compound & space group & case & theory & remark & formation energy [eV] \\
\hline
RbNaAgSb & P2$_{1}$/m & neutral antisite Ag on the Sb sublattice (Ag$_{Sb}$), 32-atom cell, from the pure elements & PBEsol+D3 & doubtful: it includes the strain energy of another functional's geometry & 2.9 \\
La$_{3}$ScPd$_{12}$ & P4/mmm & neutral missing Pd atom (v$_{Pd}$) (site 5 of 5), 32-atom cell, from the pure elements & r2SCAN meta-GGA & - & 1.5 \\
K$_{2}$CuPbN$_{6}$O$_{12}$ & Fmmm & neutral Cu interstitial (Cu$_{i}$), 44-atom cell, from the pure elements & r2SCAN meta-GGA & doubtful: this method may have relaxed the cell to another structure than the given one & 1.7 \\
Cd4SeTe3 & Pc & neutral Te vacancy (site 2 of 3), 32-atom cell, from the pure elements & HSE06 hybrid DFT & doubtful: it includes the strain energy of another functional's geometry & 2.6 \\
VZn$_{7}$ & Fm$\bar{3}$m & neutral missing Zn atom (Va$_{Zn}$) (next to 12 Zn), 32-atom cell, V-rich & r2SCAN meta-GGA & doubtful: the cells may be in different spin or electronic states, so their differences needn't come from the stated change & -0.1 \\
Hf6GaBi2 & P-62m & neutral Hf-on-Bi antisite, 27-atom cell, from the pure elements & DFT (PBEsol) & - & 2.3 \\
Sn$_{5}$Si$_{7}$ & Pmm2 & neutral missing Si atom (v$_{Si}$) (site 3 of 7), 24-atom cell, Sn-rich & rSCAN & doubtful: it includes the strain energy of another functional's geometry & 2.6 \\
NaSrRu2O6 & Pmc21 & neutral Na vacancy, 40-atom cell, from the pure elements & DFT (PBEsol) & doubtful & 2.8 \\
Zr3Pd3Zn2Al & Amm2 & neutral Zr vacancy (site 2 of 2), 27-atom cell, from the pure elements & HSE06 hybrid DFT & doubtful: it includes the strain energy of another functional's geometry & 3.2 \\
Hf$_{3}$ZrC$_{2}$N$_{2}$ & C2/m & neutral missing C atom (v$_{C}$), 32-atom cell, from the pure elements & r2SCAN+D3(BJ) & doubtful: it includes the strain energy of another functional's geometry & 2.2 \\
monoclinic KLuW & - & neutral Lu interstitial (Lu$_{i}$), 48-atom cell, from the pure elements & r2SCAN meta-GGA & - & 1.0 \\
Pt7Ge & Fm-3m & neutral Pt vacancy (next to 12 Pt), 32-atom cell, Pt-rich & rev-vdW-DF2 & - & 1.3 \\
ordered AgTe$_{0.5}$S$_{0.5}$ & Pc & neutral missing Ag atom (v$_{Ag}$) (next to 3 Ag, 2 S and 1 Te), 32-atom cell, from the pure elements & HSE06 hybrid DFT & doubtful: it includes the strain energy of another functional's geometry & 0.5 \\
Y$_{2}$HfP$_{3}$ & P$\bar{3}$m1 & neutral interstitial He (He$_{i}$), 24-atom cell, from the pure elements & HSE06 hybrid DFT & doubtful: it includes the strain energy of another functional's geometry & 2.3 \\
Sr$_{2}$TaNbO$_{6}$ & P4/mmm & neutral antisite Nb on the Sr sublattice (Nb$_{Sr}$), 40-atom cell, from the pure elements & PET-OMat-S (machine-learned potential) & - & 4.9 \\
In$_{4}$Al$_{2}$NP$_{5}$ & Pm & neutral P interstitial (P$_{i}$), 24-atom cell, from the pure elements & DFT (PBEsol) & doubtful: the cell isn't fully relaxed & 1.9 \\